{"formula": "Ru(0001) (clean surface)", "case": "(ethylcyclopentadienyl)(pyrrolyl)ruthenium adsorbed on a full inhibitor layer of acetylacetone (enol) (bound by Hacac → C5H7O2* + ½ H2; 2.5 per nm²), surface cell area 1.57 nm², p = 10 Pa", "xc": "transition-state theory on r2SCAN+rVV10", "remark": "not checked against measurements; with estimated vibrations", "log10 of the equilibrium fractional coverage by the intact molecule at 250 °C, ignoring reactions": -5.9}
{"formula": "zinc-blende InP", "case": "interstitial indium (In(i)), charge +2, spin 1/2, about Td symmetry, nucleus: P with 5 In at 2.62 to 2.69 Å, 2.62 Å from the atom with the most spin, mean of 4 alike", "xc": "PBEsol on HSE06 geometries", "remark": "the isotropic part lacks core polarization; in a test radical the isotropic part was over 25% off the all-electron value", "isotropic ³¹P hyperfine coupling constant [MHz]": 148, "axial hyperfine parameter b of phosphorus-31 (with A∥ = a + 2b) [MHz]": 10.2}
{"formula": "TaRuTe4", "sg": "Pmn21, No. 31", "case": "r²SCAN geometry, a < b < c setting", "xc": "r2SCAN + SOC", "remark": "without dispersion, so weakly bound layers or chains may lie too far apart", "Sharvin conductance per unit area through the (001) plane [×10¹⁵ S/m²]": 0.0474, "Sharvin conductance per unit area through the (100) plane [×10¹⁵ S/m²]": 0.242, "Sharvin conductance per unit area through the (010) plane [×10¹⁵ S/m²]": 0.0764, "Sharvin conductance per unit area through the (110) plane [×10¹⁵ S/m²]": 0.233, "Sharvin conductance per unit area through the (101) plane [×10¹⁵ S/m²]": 0.234, "Sharvin conductance per unit area through the (011) plane [×10¹⁵ S/m²]": 0.0699}
{"formula": "vacuum-separated HfO2 (011) slab containing 8 cation planes and constructed from the non-centrosymmetric orthorhombic structure (space group Pca2_1)", "case": "c is the polar axis, O adatoms bound as peroxide, 3 per 37 Å² on each surface", "xc": "r2SCAN+rVV10", "remark": "not checked against measurements", "mean bond length of peroxide O bound to 3 cations (at the polarization's negative face) [Å]": 2.23, "mean Bader charge of peroxide O bound to 3 cations (at the polarization's negative face) [e]": -0.78}
{"formula": "Mo", "sg": "Im-3m, No. 229", "case": "random distribution of interstitial carbon, c = 6.0/100 per lattice site", "xc": "r2SCAN on PBEsol geometries", "approximate relative contribution of molybdenum to the PDOS at E_F [%]": 99, "approximate relative contribution of carbon to the PDOS at E_F [%]": 1}
{"formula": "a-InGaZnO (In:Ga:Zn = 2:1:3)", "case": "O atom (bonded to 1 In and 3 Zn at 1.94 to 2.13 Å), defect-free, melt-quenched sample 2", "xc": "LAK on r2SCAN geometries", "remark": "such values missed their lab check; a learned potential made the glass", "¹⁷O quadrupole coupling constant (C_Q) [MHz]": 1.61}
{"formula": "a-InGaZnO (In:Ga:Zn = 3:1:2)", "case": "O atom (bonded to 1 In, 1 Ga and 1 Zn; 3.69 Å from the defect) at an O vacancy (charge 0; the missing O was bonded to 3 In; nearest metals In at 1.3 Å, In at 1.9 Å, In at 2.6 Å, In at 3.6 Å and Zn at 3.8 Å)", "xc": "r2SCAN", "remark": "not checked against measurements; a learned potential made the glass; with the core hole its sign may differ", "initial-state O 1s core-level binding energy shift relative to the O average in the defect-free film [eV]": -0.20, "initial-state O 1s core-level binding energy shift relative to the same atom in the defect-free structure [eV]": -0.12}
{"formula": "Si2N2O", "sg": "Cmc21, No. 36", "case": "nitrogen-on-oxygen antisite defect (N(O)), lowest-energy configuration for each charge state", "xc": "HSE06", "remark": "the supercell may bias an open shell's anisotropy; not checked against measurements", "slope of the defect formation energy versus biaxial strain in the (001) plane (tensile positive) for charge state 0 [meV/%]": -64, "strain coefficient of the formation energy for uniaxial stress along [100], tension positive, charge state q = 0 [meV/%]": -30}
{"formula": "rock-salt Al0.75Sc0.25N with 18.8% Ti substitution and 6.25% compensating cation vacancies (both per cation site)", "case": "unstressed, disorder represented by a single Al24Sc12Ti9N48 quasirandom cell", "xc": "LDA", "remark": "the same calculation in HSE06 missed its lab check", "calculated VBM–CBM gap (counting any defect levels) [eV]": 0.68}
{"formula": "Pt(111) (clean surface)", "case": "butanal adsorbed, surface cell area 1.07 nm², p = 10 Pa", "xc": "transition-state theory on optB88-vdW//r2SCAN+rVV10", "remark": "not checked against measurements; its electronic state is in doubt", "log10 of the equilibrium fractional coverage by the intact molecule at 250 °C, ignoring reactions": -7.7}
{"formula": "a free-standing (001) film of 6 cation layers cut from polar orthorhombic (Pca21) ZrO2", "case": "polar axis c, 1×2 cell, with 1 × (OH⁻ added on the positive face and H⁺ added on the negative face) per 53 Å² cell", "xc": "r2SCAN+rVV10", "remark": "not checked against measurements", "average cation Bader charge in cation layer 1 (counted from the positive polar surface) [e]": 2.62, "average cation Bader charge in cation layer 2 (counted from the positive polar surface) [e]": 2.67, "average cation Bader charge in cation layer 3 (counted from the positive polar surface) [e]": 2.67, "average cation Bader charge in cation layer 4 (counted from the positive polar surface) [e]": 2.68, "average cation Bader charge in cation layer 5 (counted from the positive polar surface) [e]": 2.68, "average cation Bader charge in cation layer 6 (counted from the positive polar surface) [e]": 2.61}
{"formula": "amorphous In-Ga-O with In:Ga = 3:1", "case": "O atom (bonded to 4 In; 2.44 Å from the defect) at interstitial H (charge -1; as a hydroxyl; nearest metals In at 2.6 Å, Ga at 2.6 Å, In at 2.8 Å, In at 2.8 Å and In at 3.1 Å)", "xc": "LAK on r2SCAN geometries", "remark": "such values missed their lab check; a learned potential made the glass; it may ionize in a larger cell; metals trap two of the electrons, and in HSE06 such forms are almost never as stable as charge +1; includes a lasting rearrangement of the glass", "¹⁷O quadrupole coupling constant (C_Q) [MHz]": 2.67}
{"formula": "F on O's site in amorphous In-Zn oxide (In:Zn = 2:1)", "case": "mean over sites", "xc": "HSE06 (relaxed in HSE06)", "remark": "a learned potential made the glass; not checked against measurements; the sites that gave a value needn't be typical", "reaction energy for filling the oxygen vacancy with ½F2 (charge state 0 → +1, Fermi level at the CBM, negative if favorable) [eV]": -4.63}
{"formula": "MgO", "sg": "Fm-3m", "case": "interstitial O, charge +1, spin 1/2, about C2h symmetry, nucleus: O with 6 Mg at 2.10 to 2.13 Å, 2.58 Å from the atom with the most spin, mean of 4 alike", "xc": "HSE06", "isotropic hyperfine interaction with the oxygen-17 nucleus [MHz]": -4.99, "¹⁷O dipolar hyperfine coupling T (A∥ = a_iso + 2T) [MHz]": -5.94, "¹⁷O nuclear quadrupole coupling e²Qq/h [MHz]": -0.44, "quadrupolar asymmetry parameter η_Q": 0.20, "Voronoi spin population of the atom [electrons]": 0.034, "PAW-sphere s spin population of the atom [electrons]": 0.001}
{"formula": "gaseous GaBr", "case": "name: gallium monobromide", "xc": "ωB97M-V without VV10//ωB97X-D3(BJ)", "remark": "not checked against measurements", "orientationally averaged static electronic polarizability [Å³]": 8.48}
{"formula": "Cu", "sg": "Fm-3m", "case": "B step (close-packed, with a triangular microfacet) on the (111) surface, unreconstructed, one layer high, from the vicinal (331) surface with terraces 5.1 Å wide", "xc": "LDA on rescaled PBEsol geometries", "remark": "such dipoles came out smaller than the few measured ones", "electric dipole moment of one repeat length of step (positive for work function change ΔΦ < 0) [D]": 0.134}